First-principles data

gaseous Ta(O)Me, name: methyloxotantalum / PBE0-D3(BJ)//ωB97X-D3(BJ) / triplet energy relative to the singlet (without ZPE) 0.03 eV
gaseous MoCl4I⁺, singlet, cation of: tetrachloroiodomolybdenum / PBE0-D3(BJ)//ωB97X-D3(BJ) (remark: a ground state's spin is unsure) / triplet energy relative to the singlet (without ZPE) 0.24 eV
gaseous PdCp(NH2), name: amido(cyclopentadienyl)palladium / PBE0-D3(BJ)//ωB97X-D3(BJ) / triplet energy relative to the singlet (without ZPE) 0.08 eV
gaseous WF3⁺, singlet, cation of: tungsten trifluoride / ωB97M-V//ωB97X-D3(BJ) (remark: a ground state's spin is unsure; spin-contaminated) / triplet energy relative to the singlet (without ZPE) 0.05 eV
gaseous HfBr(NMe2), name: bromo(dimethylamido)hafnium / B2GP-PLYP-D3(BJ)//ωB97X-D3(BJ) (remark: the spin-orbit correction may lower a closed shell slightly too much) / triplet energy relative to the singlet (without ZPE) 0.55 eV
gaseous Ta(SH)4⁻, singlet, anion of: tetrakis(sulfanyl)tantalum / r2SCAN-D4//ωB97X-D3(BJ) (remark: a ground state's spin is unsure) / triplet energy relative to the singlet (without ZPE) 0.03 eV
gaseous Mo(OMe)3⁺, singlet, cation of: trimethoxomolybdenum / PBE0-D3(BJ)//ωB97X-D3(BJ) (remark: a ground state's spin is unsure) / triplet energy relative to the singlet (without ZPE) -0.02 eV
gaseous Ir(OH)2⁺, singlet, cation of: dihydroxoiridium / B2GP-PLYP-D3(BJ)//ωB97X-D3(BJ) / triplet energy relative to the singlet (without ZPE) 0.41 eV / singlet–quintet electronic energy gap (E_quintet − E_singlet) 0.81 eV